DFT results

fluorinated rutile TiO2(110) (5.2 terminal F/nm², 5.2 bridging F/nm²), etch step *TiF2 + *O + HF(g) + HF(g) → *TiF2-F + *O-H + HF(g) (HF splitting its H-F bond over TiF2 and O, with a second HF as the proton's relay), initial bonds (Å) of one Ti at the site: O 1.86, O 1.90, O 1.90, O 2.02, F 1.97, F 1.97, cell area (nm²): 1.15
functional: ωB97M-V//r2SCAN+rVV10
remark: not checked against measurements; a better way to the gas may need less; sensitive to the slab's thickness; the surface is metastable, as it has a lower form
overall barrier (largest rise from any state to a later one, desorption included): 1.31 eV